RhSc7O12(111) slab (C2/c); r²SCAN; ionization potential 4.83 eV